Calculated properties

monoclinic ordered Sc0.6Al0.4N (C2/m) was studied in PBEsol, where its calculated minimum direct energy gap equals 1.350 eV.
Within PBE, orthorhombic Al2SnO5 (Cmcm) is found to have a calculated minimum direct energy gap of 3.422 eV.
Within r2SCAN, rhombohedral Sc2O3 (R3m) is found to have a calculated minimum direct energy gap of 4.085 eV. As measured, Sc2O3 (Ia-3) has a band gap of 5.9 eV (single crystal).
orthorhombic HfSn3O8 (C222) (-2.25% biaxial strain in the (001) plane) was studied in rev-vdW-DF2, where its calculated minimum direct energy gap equals 2.600 eV.
Within HSE06@PBE, cubic SrZrO3 (Pm-3m) is found to have a calculated minimum direct energy gap of 5.571 eV.
Within HSE06, trigonal ordered Ge0.5Si0.5O2 (P-3m1) is found to have a calculated minimum direct energy gap of 5.823 eV.
Ga4NPAs2 (I-4) was studied in PBEsol, where its calculated minimum direct energy gap equals 0.423 eV.
GeTi2O6 (C222) was studied in PBE0, where its calculated minimum direct energy gap equals 6.085 eV.
Within HSE06, Ba2ZnH6 (I4/mmm) (on the lattice of Pb2ZnH6) is found to have a calculated minimum direct energy gap of 2.191 eV.
tetragonal ordered Ba0.5Ca0.5TiO3 (P4/mmm) (+1% uniaxial strain along [110]) was studied in GW (G₀W₀@PBE), where its calculated minimum direct energy gap equals 3.439 eV.
Within HSE06, monoclinic Ca2VN3 (C2/c) is found to have a calculated minimum direct energy gap of 2.877 eV.
orthorhombic ordered TlCl0.5I0.5 (Amm2) (-3% uniaxial strain along [100]) was studied in HSE06, where its calculated minimum direct energy gap equals 2.396 eV.